Calculated properties

BaSb2As (space group C2, #5)
functional: r2SCAN+rVV10
bulk modulus: 35 GPa

(130) Sc5Ir2Ga5 surface (space group Immm, #71)
functional: r²SCAN
remark: on (130), with the saddle 0.11 eV below the gas
barrier to splitting gaseous H2 in r2SCAN: 0 eV

MgNiIn4Al4F30 (space group P-1), (001) surface
functional: r2SCAN+rVV10
remark: about 0.5 eV less on a face of like energy; a learned potential puts a cut that couldn't be used 0.09 J/m² lower
semilocal ionisation energy: 10.98 eV
semilocal electron affinity: 8.89 eV

(01-15) ZrTa2C2 surface (space group R-3m, #166)
functional: learned potential, on a structure that it relaxed and DFT didn't
adsorption energy of CO by a learned potential, on a structure that it relaxed and DFT didn't: -2.15 eV

GdZn7Ni11AlO32 (space group Cm, #8)
functional: r2SCAN+U
formation energy: -1.3 eV per atom

Zr2Tc2C3 (space group C2/m)
functional: r²SCAN
formation energy: -0.6 eV per atom

Mg3Ru2 (space group P4/mbm)
functional: r²SCAN
formation energy: 0.1 eV per atom

ZnP2 (space group P41212, #92), Si replacing P (SiP)
functional: the study of a defect (r2SCAN, along one configuration coordinate)
room-temperature width of the acceptor's emission band: 0.23 eV
defect's Huang-Rhys factor: 4.6